{"formula": "GaN(10-10), with one OH on each top Ga and one H on each top N, after replacing 2.0 OH per nm² by Cl", "case": "0.99 nm² cell", "xc": "r2SCAN+rVV10", "ΔE_vac vs. the unmodified surface (referenced to the potential deep in the slab) [eV]": 0.52}